At the DFT-LDA level, the Al_Ga defect in tetragonal Ca3Pt4Ga4 in I-42m, no. 121 (1 out of 12) (remark: doubtful: it includes the strain energy of another functional's geometry) shows a substitution energy of -0.36 eV.
According to DFT (PBEsol), the Sc_Zr defect in tetragonal Mg2ZrPt3 in P4/mmm, no. 123 (1 out of 4) has a substitution energy of -0.34 eV.
At the r2SCAN meta-GGA level, the Si_C defect (site 2 of 6) in trigonal Ta3TiV2C6 in P3m1, no. 156 (1 out of 24) (remark: doubtful: the cells may differ in a second way, such as a distortion that only some of them made, so their differences needn't come from the stated change) shows a substitution energy of 3.98 eV.
At the rev-vdW-DF2 level, As substituting for Se (site 2 of 3) in PdNb2Se6 in C2/m (1 in 30) (remark: doubtful: it includes the strain energy of another functional's geometry) shows a substitution energy of 1.27 eV.
According to HSE06 hybrid DFT, the Cd_Ag defect (site 3 of 3) in tetragonal Ag3Cu in P4/nmm, no. 129 (1 out of 24) has a substitution energy of -0.26 eV.
According to r2SCAN+rVV10+SOC, the La_Ca defect in hexagonal CaRh3Sn2 in P6mm, no. 183 (1 out of 6) has a substitution energy of -1.17 eV.
At the SOGGA11 level, Ge substituting for P in In4N2PAs in P3m1 (1 in 4) (remark: doubtful: it includes the strain energy of another functional's geometry) shows a substitution energy of 1.16 eV.
At the HSE06 hybrid DFT level, the La_Sr defect in trigonal Sr3Pt in P312, no. 149 (1 out of 18) shows a substitution energy of 0.03 eV.
At the r2SCAN+D3(BJ) level, the In_Sn defect (site 1 of 3) in monoclinic HfSn3O8 in Cm, no. 8 (1 out of 9) shows a substitution energy of 2.40 eV.
At the DFT (PBEsol) level, Sn substituting for In (9-fold site) in La3NiIn5 in P31m (1 in 15) shows a substitution energy of -0.54 eV.
According to OFR2, the Nb_Ti defect in half-Heusler TiPtGe (1 out of 8) has a substitution energy of 1.70 eV.
At the DFT (PBEsol) level, the Sb_P defect in trigonal GaAl3PAs3 in P3m1, no. 156 (1 out of 4) shows a substitution energy of 1.14 eV.
At the DFT-LDA level, the Cl_Te defect in orthorhombic ordered WSe1.5Te0.5 in Pmm2, no. 25 (1 out of 4) (remark: doubtful: it includes the strain energy of another functional's geometry) shows a substitution energy of -0.48 eV.
At the HSE06 hybrid DFT level, the Sb_Se defect (3-fold site) in monoclinic Cs2BaCd2Se4 in C2/m, no. 12 (1 out of 12) shows a substitution energy of 2.44 eV.
At the DFT (PBEsol) level, the Hf_W defect in hexagonal Nb4WC2N3 in P-6m2, no. 187 (1 out of 4) shows a substitution energy of -2.50 eV.
At the r2SCAN+rVV10 level, the Cr_Fe defect in tetragonal Y2FeIr4P3 in P-4m2, no. 115 (1 out of 4) (remark: doubtful: it includes the strain energy of another functional's geometry) shows a substitution energy of 0.59 eV.